Simulation summary

compound & symmetry & system & theory & remark & electron band mass [m_0] \\
\hline
GaIn$_{3}$S$_{4}$ & - & 2D slab & GGA-PBE & - & 0.25 \\
AsBaCaLuO$_{6}$ & F$\bar{4}$3m & - & GGA-PBE & - & 0.37 \\
AlN$_{4}$Sc$_{3}$ & P$\bar{6}$m2 & - & DFT-LDA & - & 0.45 \\
lithium scandium tetrafluoride (LiScF$_{4}$) & R$\bar{3}$m & - & DFT-LDA & doubtful & 6.74 \\
AsSbSe$_{2}$Te & R3m & - & optB88-vdW & - & 0.13 \\
Ag$_{2}$PbTe$_{4}$Zr & Cmm2 & in the unit cell of BaAg$_{2}$ZrTe$_{4}$ & GGA-PBE & - & 1.60 \\
GeO$_{4}$Si & Pmn2$_{1}$ & under +1.5% shear between [001] and [100] & GGA-PBEsol & - & 0.37 \\
GeO$_{4}$Ti & F$\bar{4}$3m & in the unit cell of SiGeO$_{4}$ & PBE+U & - & 0.74 \\
Sc4Al3N7 & R-3m & -2% biaxial strain in the (0001) plane & r2SCAN meta-GGA & - & 0.36 \\
HfO$_{6}$Sr$_{2}$Zr & Pmm2 & under an applied pressure of 6 GPa & r2SCAN meta-GGA & doubtful & 0.50 \\
Ga$_{4}$S$_{2}$SeTe & Ama2 & - & r2SCAN meta-GGA & - & 0.46 \\
Al$_{4}$AsPSb$_{2}$ & Pm & in the unit cell of Ga$_{4}$PAsSb$_{2}$ & GGA-PBE & - & 0.33 \\
GaIn$_{3}$O$_{6}$ & R3 & -0.8% equibiaxial strain in (0001) & GGA-PBE & - & 0.16 \\
cadmium metastannate (CdSnO$_{3}$) & C2/m & - & DFT-LDA & - & 0.14 \\
SSeSn$_{2}$ & Pmn2$_{1}$ & +1.5% equibiaxial strain in (010) & rev-vdW-DF2 & - & 0.20 \\
AgBr$_{4}$Cu$_{3}$ & P$\bar{4}$3m & - & SCAN & - & 0.18 \\
HfO$_{6}$Si$_{2}$ & C2 & - & GGA-PBEsol & - & 0.54 \\
In4Se3S & P3m1 & - & PBE+D2 & - & 0.08 \\
BaSnF6 & R-3 & +1.5% biaxial strain in the (0001) plane, other dimensions held & mBJ & - & 0.97 \\
AlB$_{2}$P$_{2}$Sb & P3m1 & - & GGA-PBEsol & - & 0.36 \\
AlTaO4 & C2/m & -1.5% uniaxial strain along [010] & GGA-PBEsol & doubtful & 1.24 \\
BiInSnTe$_{4}$ & - & 2D slab, +1.5% in-plane biaxial strain & DFT-LDA & - & 0.24 \\
ZrHfO4 & I-4m2 & +3% biaxial strain in the (001) plane & GGA-PBEsol & - & 0.60 \\
PbSrHf2O6 & P4/mmm & - & GGA-PBEsol & doubtful & 0.46 \\
Al$_{4}$AsSb$_{3}$ & Cm & +1.5% (010) biaxial strain, out-of-plane dimension fixed & GGA-PBE & - & 0.08 \\
zinc metasilicate ilmenite & - & - & GGA-PBEsol & - & 0.33 \\
Ga5PAs3Sb & Cm & - & r2SCAN meta-GGA & - & 0.06 \\
Al$_{3}$As$_{2}$Ga$_{3}$Sb$_{4}$ & Cm & - & MS2 & - & 0.15 \\
BiCs$_{2}$Mg$_{2}$Sb & P4mm & - & PBEsol+D3 & - & 0.29 \\
Al$_{8}$In$_{2}$P$_{5}$Sb$_{5}$ & Cm & ε_[010] = +4.5%, uniaxial & r2SCAN meta-GGA & - & 0.44 \\
zinc-blende AlP & F-43m & - & r2SCAN meta-GGA & - & 0.32 \\
Ag$_{2}$GePbTe$_{4}$ & Ama2 & -0.8% equibiaxial strain in (001) & GGA-PBEsol & doubtful: the gap is so narrow that the bands may be inverted & 0.29 \\